Simulation summary

Within r²SCAN+D3(BJ), Zn2PCl [P3m1] is found to have a lattice constant a of 3.934 Å, a lattice constant c of 6.544 Å, a density of 3.734 g/cm³ and a mean distance to the nearest neighbour of 2.322 Å.